| Compound | Case | Functional | Remark | Result |
|---|---|---|---|---|
| near-interfacial V_O in an amorphous La2O3/SiO2 bilayer, both layers amorphous | z = 2.2 Å into a-La2O3 (z = 0 at interface 2), bonding neighbors: 4 La | hybrid DFT (HSE06) | one site in one model; a nearby site is lower; a lower state of another sort isn't counted; not converged with the cell's size; a lower structure may be missing; this method missed its lab check | effective correlation energy U for defect charge q = +1 0.14 eV |
| interstitial H near the interface of nitrided SiO2 on Si(110) | d = 9.4 Å into Si from interface 1, 2-fold Si coordination for q = +1, 1-fold for q = -1 | TASK | one site in one model; its depth differs with its charge; the same calculation in HSE06 missed its lab check | effective correlation energy U for defect charge q = 0 -0.08 eV |
| near-interface O vacancy in polar-face SiO2/4H-SiC interface model 3 | 0.8 Å deep in amorphous SiO2 measured from interface 1, SiO2 on the (0001) Si face of 4H-SiC, site bonded to 2 Si atoms | hybrid DFT (HSE06) | one site in one model; this method missed its lab check | effective correlation energy U for defect charge q = +1 -1.73 eV |
| an Al vacancy near the interface of SiO2 on the polar faces of Al0.25Ga0.75N | 3.1 Å into the Al0.25Ga0.75N from interface 1, the metal face, (0001), of Al0.25Ga0.75N against SiO2, at a site bonded to 4 N | TASK | one site in one model; includes a wider rearrangement of the stack; not converged with the cell's size; the same calculation in HSE06 missed its lab check | effective correlation energy U for defect charge q = -2 0.36 eV |
| interstitial O atom in the vicinity of the a-SiO2/a-InGaZnO4 interface | depth of 1.8 Å in amorphous SiO2 from interface 1, 2 Si neighbor(s) in charge state +2, 2 Si neighbor(s) in charge state -2 | hybrid DFT (HSE06) | one site in one model; includes a wider rearrangement of the stack; the defect moves or rebonds away from this site; not converged with the cell's size; an unsure charge correction; its depth differs with its charge; this method missed its lab check | effective correlation energy U for defect charge q = +1 -0.63 eV |
| interstitial H near the Ge(001)/HfO2 interface | 0.2 Å into the amorphous HfO2 from interface 1, the upper (001) face of Ge against HfO2, bonded to 1 O at charge +1, bonded to 1 O at charge -1 | HISS | one site in one model; includes a wider rearrangement of the stack; the H stays a proton, with its electrons on the stack's own atoms; not converged with the cell's size; the same calculation in HSE06 missed its lab check | effective correlation energy U for defect charge q = 0 -0.63 eV |
| an As vacancy near the interface of Al2O3 on In-terminated InAs(001) | 2.0 Å into the InAs from interface 1, the upper cation-terminated (001) face of InAs against Al2O3, at a site bonded to 4 In | HISS | one site in one model; a nearby site is lower; a lower state of another sort isn't counted; includes a wider rearrangement of the stack; the defect moves or rebonds away from this site; not converged with the cell's size; the same calculation in HSE06 missed its lab check | effective correlation energy U for defect charge q = +2 -0.42 eV |
| near-interfacial V_O in an amorphous Y2O3/SiO2 bilayer, both layers amorphous | z = 4.3 Å into a-SiO2 (z = 0 at interface 1), bonding neighbors: 2 Si | hybrid DFT (HSE06) | one site in one model; not converged with the cell's size; this method missed its lab check | effective correlation energy U for defect charge q = +1 -2.20 eV |
| N_O centre near the interface of Al2O3-capped Al0.25Ga0.75N(0001) | interface 1, Al0.25Ga0.75N (0001) (Ga face)/amorphous Al2O3, d = 4.7 Å into the Al2O3, site bonded to 3 Al atoms | hybrid DFT (HSE06) | one site in one model; includes a wider rearrangement of the stack; this method missed its lab check | effective correlation energy U for defect charge q = +2 1.97 eV; effective correlation energy U for defect charge q = +1 -0.72 eV; effective correlation energy U for defect charge q = 0 0.61 eV |
| interstitial O near the interfaces of the HfO2/SiO2 stack on Si(001) | 0.1 Å into the amorphous SiO2 from interface 2, the first interface of SiO2 with HfO2, bonded to 1 Hf + 1 O + 1 Si at charge 0, bonded to 1 Hf + 1 Si at charge -2 | HISS | one site in one model; the defect moves or rebonds away from this site; its depth differs with its charge; the same calculation in HSE06 missed its lab check | effective correlation energy U for defect charge q = -1 -1.97 eV |
| a Ge vacancy near the interface of GeO2 on Ge(001) | 0.1 Å into the amorphous GeO2 from interface 2, at a site bonded to 1 Ge + 3 O | TASK | one site in one model; includes a wider rearrangement of the stack; the carrier is trapped on other atoms nearby; not converged with the cell's size; the same calculation in HSE06 missed its lab check | effective correlation energy U for defect charge q = +1 -0.96 eV |
| O interstitial defect near the Al2O3–GaN(0001) interface | 3.2 Å into the GaN from interface 1, the Ga face, (0001), of GaN against Al2O3, bonded to 4 Ga at charge +2, bonded to 2 Ga + 1 N at charge 0 | HISS | one site in one model; includes a wider rearrangement of the stack; the defect moves or rebonds away from this site; the same calculation in HSE06 missed its lab check | effective correlation energy U for defect charge q = +1 -0.19 eV |
| an S vacancy near the interface of amorphous SiO2 on monolayer MoS2 | 1.5 Å into the monolayer MoS2 from interface 1, at a site bonded to 3 Mo | TASK | one site in one model; a broken-symmetry spin state; the same calculation in HSE06 missed its lab check | effective correlation energy U for defect charge q = 0 1.59 eV |
| V_P near the interface of Al2O3 with the In-terminated (001) face of InP | 4.9 Å into the InP from interface 2, the lower cation-terminated (001) face of InP against Al2O3, at a site bonded to 4 In | DFT (r2SCAN) | one site in one model; the same calculation in HSE06 missed its lab check | effective correlation energy U for defect charge q = +2 -0.65 eV; effective correlation energy U for defect charge q = +1 1.13 eV; effective correlation energy U for defect charge q = 0 -0.14 eV; effective correlation energy U for defect charge q = -1 0.77 eV |
| O vacancy near the amorphous Al2O3/β-Ga2O3(-201) interface | z = 3.7 Å into a-Al2O3 (z = 0 at interface 1), bonding neighbors: 3 Al | HISS | one site in one model; a lower structure may be missing; the same calculation in HSE06 missed its lab check | effective correlation energy U for defect charge q = +1 -0.19 eV |
| W substituting for Hf near the interface of amorphous HfO2 on single-layer WS2 | z = 2.8 Å into a-HfO2 (z = 0 at interface 1), bonding neighbors: 6 O | HSE06+D3(BJ) | one site in one model; not converged with the cell's size; this method missed its lab check | effective correlation energy U for defect charge q = +1 0.99 eV |